Calculated properties

AuSeH [P-1] was studied in r2SCAN+D3(BJ) (remark: without LO-TO splitting), where its maximum zone-center phonon frequency (no LO-TO splitting) equals 4222 cm⁻¹.